Computed values

Ca2SiTeSe3 (space group Amm2) / PBEsol / bulk modulus 39 GPa
Ba2AuSe (space group Pmmn) / PBEsol / bulk modulus 34 GPa
ScTe2 (space group Immm) / PBEsol / bulk modulus 58 GPa
GaIn3Te3Se (space group Cm) / PET-OMat-S (machine-learned potential) / bulk modulus 18 GPa
PtZrSi2 (space group Cmcm) / PBEsol / bulk modulus 170 GPa
Zr6C4NO (space group C2/m) / PBEsol / bulk modulus 237 GPa
Ir2Ti (space group Fd-3m) / MACE-MPA-0 (machine-learned potential) / bulk modulus 226 GPa
delafossite copper scandium oxide (space group R-3m) / MACE-MPA-0 (machine-learned potential) / bulk modulus 138 GPa
CsRbSnBr6 (space group F-43m) / LDA / bulk modulus 19 GPa
In4CuPt2 (space group R-3m) / PET-OMAD-S (machine-learned potential) / bulk modulus 92 GPa
GaAl3TeSeS2 (space group Pm) / PBEsol / bulk modulus 36 GPa
In8N4P2SbAs (space group P1) / PET-MAD-S 1.6 (machine-learned potential) / bulk modulus 79 GPa
GaNi2La (space group P6_3/mmc) / PET-OMat-S (machine-learned potential) / bulk modulus 81 GPa
In4Co (space group Pm-3m) / HSE06 / bulk modulus 61 GPa
HfNb2Mo8 (space group C2/m) / PBEsol / bulk modulus 241 GPa
CaPdGa2Si (space group C2) / PBEsol / bulk modulus 89 GPa